Calculated properties

Within DD-PBE0 on HSE06 geometries, the (H(i) + S(As)) complex in zinc-blende GaAs (defect charge +1, electron spin 1/2, point symmetry close to C_3v) (remark: this charge is never the stable one) is found to have a combined contribution of all arsenic atoms to the net spin magnetisation of 0.21 electrons, a combined contribution of all gallium atoms to the net spin magnetisation of 0.25 electrons, a combined contribution of all hydrogen atoms to the net spin magnetisation of 0.23 electrons and a combined contribution of all sulfur atoms to the net spin magnetisation of 0.31 electrons.
As on N's site next to Be on Ga's site in wurtzite GaN (space group P63mc) (charge 0, spin 1/2, about Cs symmetry) was studied in r²SCAN on HSE06 geometries, where its combined contribution of all arsenic atoms to the net spin magnetisation equals 0.43 electrons, its combined contribution of all beryllium atoms to the net spin magnetisation equals 0.07 electrons, its combined contribution of all gallium atoms to the net spin magnetisation equals 0.07 electrons and its combined contribution of all nitrogen atoms to the net spin magnetisation equals 0.44 electrons.
Within DFT-HSE06, As on Ga's site in β-Ga2O3 (space group C2/m) (charge +1, spin 1/2, on the Ga site with 4 O at a mean 1.84 Å, about Cs symmetry) (remark: this charge is never the stable one) is found to have a combined contribution of all arsenic atoms to the net spin magnetisation of 0.32 electrons, a combined contribution of all gallium atoms to the net spin magnetisation of 0.04 electrons and a combined contribution of all oxygen atoms to the net spin magnetisation of 0.64 electrons.